DFT (r2SCAN) run on AlB3P4 in P-43m finished: energy of mixing ΔE_mix (reference states: BP and AlP, both in space group F-43m) = 272.2 meV atom⁻¹
AM05 run on AlBP2 in P-4m2 (remark: doubtful: the cell and its end members may not have kept one structure) finished: energy of mixing ΔE_mix (reference states: BP and AlP, both in space group F-43m) = 262.7 meV atom⁻¹